Compound; Space group; Case; Method; Remark; Result
AlIn2N3; #119; -; r2SCAN+rVV10; -; "ρ 6.09 g/cm^3; E_hull (compound itself excluded from the hull) 74 meV per atom; atomisation energy per atom 4.49 eV/atom"
Fe5Zn3; Cmmm; (001) surface; r2SCAN meta-GGA; -; surface energy γ 1.95 J/m^2
alpha-SrCN2; Pnma; -; r2SCAN+rVV10; -; "ρ 3.23 g/cm^3; E_hull (compound itself excluded from the hull) -396 meV per atom; atomisation energy per atom 5.82 eV/atom"
Hf7NiO16Sr; #1; -; r2SCAN meta-GGA; the magnetic order is undecided; "max. atomic moment 1.59 μ_B; magnetisation μ_0M 0.08 T; magnetic energy difference ΔE = E_other − E_FM (lowest-energy other order) 0.0 meV per magnetic atom"
Ba3V2S8; R-3m; (01-15) surface; r2SCAN+rVV10; -; surface energy γ 0.44 J/m^2
(1 1 2)-oriented Ga2Th surface; #141; -; r2SCAN meta-GGA; -; surface energy γ 1.22 J/m^2
Bi8HfNi8Pr7; #216; -; HSE06 hybrid DFT; -; E_form -0.77 eV/atom
Sc3GaO6; R-3; neutral O vacancy; r2SCAN meta-GGA; -; total magnetic moment change ΔM upon vacancy formation 0.00 μ_B